formula & symmetry & case & functional & result \\
\hline
Ba3Ni & Cmmm & - & r²SCAN & electronic DOS in a window of about ±0.2 eV centered on the Fermi energy 0.777 states/eV per atom; average v_F 3.051 10⁵ m/s \\
YLuIn2Al4 & P4/mmm, tetragonal & - & r²SCAN+SOC & electronic DOS in a window of about ±0.2 eV centered on the Fermi energy 0.343 states/eV per atom \\
Ag3Al5 & Pmmm, orthorhombic & - & AM05 & electronic DOS in a window of about ±0.2 eV centered on the Fermi energy 0.352 states/eV per atom \\
MgHf4N5 & I4/m, tetragonal & -0.75% [001] uniaxial strain & MS0 & electronic DOS in a window of about ±0.2 eV centered on the Fermi energy 0.197 states/eV per atom \\
CuInSn & F-43m, cubic & +1% [100] uniaxial strain & r²SCAN & electronic DOS in a window of about ±0.2 eV centered on the Fermi energy 0.340 states/eV per atom; average v_F 11.83 10⁵ m/s \\
L12 Pt3Al & - & -1% (111) biaxial strain & HSEsol & electronic DOS in a window of about ±0.2 eV centered on the Fermi energy 0.500 states/eV per atom; average v_F 5.270 10⁵ m/s \\
bcc lead & - & +1% [001] uniaxial strain & GGA-PBEsol & electronic DOS in a window of about ±0.2 eV centered on the Fermi energy 0.571 states/eV per atom; average v_F 13.52 10⁵ m/s; elastic strain energy -0.503 meV atom⁻¹; stress along the uniaxial loading direction (positive for tension) -0.371 GPa \\
LaPdCuCd & R3m, rhombohedral & - & r²SCAN+SOC & electronic DOS in a window of about ±0.2 eV centered on the Fermi energy 0.531 states/eV per atom; average v_F 5.276 10⁵ m/s \\
PdNb2Se6 & C2/m, monoclinic & +0.75% (100) biaxial strain & r²SCAN+D3(BJ) & electronic DOS in a window of about ±0.2 eV centered on the Fermi energy 0.527 states/eV per atom; elastic strain energy 0.491 meV atom⁻¹; mean in-plane stress (negative in compression) 0.524 GPa \\
Cr2PdTe6 & P-31m, trigonal & external pressure of 4 GPa & HSE & electronic DOS in a window of about ±0.2 eV centered on the Fermi energy 0.272 states/eV per atom; spin polarization P close to the Fermi level 14.68 %; largest atomic spin magnetic moment 3.061 μB \\
TiAu2 & I4/mmm, tetragonal & -1.5% (110) biaxial strain & r²SCAN & electronic DOS in a window of about ±0.2 eV centered on the Fermi energy 0.457 states/eV per atom; average v_F 3.113 10⁵ m/s; spin polarization P close to the Fermi level 45.30 %; largest atomic spin magnetic moment 0.397 μB; elastic strain energy 8.957 meV atom⁻¹; mean in-plane stress (negative in compression) -5.757 GPa \\
NbWMoCo5 & Amm2 & - & GGA-PBEsol & electronic DOS in a window of about ±0.2 eV centered on the Fermi energy 1.030 states/eV per atom; spin polarization P close to the Fermi level 6.89 %; Hill shear modulus 110.1 GPa; polycrystalline Young's modulus (Hill) 290.7 GPa; largest atomic spin magnetic moment 0.468 μB; ν_H 0.320 \\
distorted 1T-niobium ditelluride & - & (100) in-plane biaxial strain of -1.5%, no out-of-plane cell relaxation & BLYP & electronic DOS in a window of about ±0.2 eV centered on the Fermi energy 0.441 states/eV per atom \\
D019 MoIr3 & - & +3% [1-100] uniaxial strain & LDA & electronic DOS in a window of about ±0.2 eV centered on the Fermi energy 0.632 states/eV per atom \\
anti-rutile dititanium nitride & - & sheared by +1.5% between the [110] and [001] axes & GGA-PBEsol & electronic DOS in a window of about ±0.2 eV centered on the Fermi energy 0.477 states/eV per atom; elastic strain energy 1.267 meV atom⁻¹; shearing stress (τ) 2.239 GPa \\
RhPdAs & P4/nmm, tetragonal & -0.8% [100] uniaxial strain & TASK & electronic DOS in a window of about ±0.2 eV centered on the Fermi energy 0.138 states/eV per atom \\